DFT results

1. nickel diselenide (P6₃/mmc): LDA (VWN) (remark: doubtful: it includes the strain energy of another functional's geometry) energy relative to the pyrite structure 152.3 meV/atom